{"compound": "trigonal CaY3Te3I2", "space_group": "P3m1", "method": "r²SCAN+rVV10", "modulus of rigidity [GPa]": 13, "tensile modulus [GPa]": 35}
{"compound": "cubic Ca2InGa", "space_group": "Fm-3m", "method": "PBEsol", "modulus of rigidity [GPa]": 23, "tensile modulus [GPa]": 58}